Computed values

Formula; Symmetry; Case; Functional; Remark; Result
C16 NiZr₂; -; -; HSE06; -; minimum optical phonon frequency ω_min at the Γ point (imaginary modes negative) 123.0 cm⁻¹
NiLa₂P₂; No. 139; +3% biaxial strain parallel to (100); PBEsol; -; average volume per atom 25 Å³/atom
Zn₂CdTe₃; No. 156; -; PBEsol; without LO-TO splitting; highest optical phonon frequency at Γ 195 cm⁻¹
MoAl2; Cmmm; -; WC; -; N(E) within ~0.2 eV of EF 0.702 states/eV per atom
Mg₇S₅SeTe; No. 160; -; LDA; -; calculated energy gap 0.0 eV
MoTiC; No. 166; -; SevenNet-0 (machine-learned potential); doubtful: the cell is unstable against strain in DFT; "GH 65.33 GPa; Young's modulus E in the Hill approximation 169.1 GPa; elastic tensor component C11 251.9 GPa; elastic tensor component C12 89.18 GPa; elastic tensor component C13 87.20 GPa; elastic tensor component C33 207.2 GPa"
InMg₃Ni₂Rh₂; No. 69; +1.5% biaxial strain parallel to (100); HSE03; -; calculated energy gap 0.0 eV
GaMg₂AgO₄; No. 121; -; vdW-DF-cx; -; ΔHf -2.0 eV per atom
W8AlB3; P422; -; r2SCAN; -; average volume per atom 13 Å³/atom
Ru₃FeSi₄; No. 229; -; PBEsol; doubtful: the average over energy may be far from the value at the Fermi level itself, and can even change the other way; N(E) within ~0.4 eV of EF 0.242 states/eV per atom
GaInAg₂Se₄; No. 82; -; WC; -; ΔHf -0.4 eV per atom
PbGe₈Si₃; No. 156; -; PET-OMAD-S (machine-learned potential); -; minimum optical phonon frequency ω_min at the Γ point (imaginary modes negative) 28.32 cm⁻¹